Computed values

(110) cubic double perovskite Pb₂MgWO₆ surface, top layer 2 O, then Pb₂MgWO₂ by r²SCAN => shift of the outer O atoms toward the vacuum, relative to the slab midplane 0.01 Å
(100) elpasolite Cs₂LiLuCl₆ surface, top layer half a plane of Cs₂Cl₂, then LiLuCl₄ by r2SCAN+rVV10 => shift of the outer Cl atoms toward the vacuum, relative to the slab midplane 0.10 Å, shift of the outer Cs atoms toward the vacuum, relative to the slab midplane -0.17 Å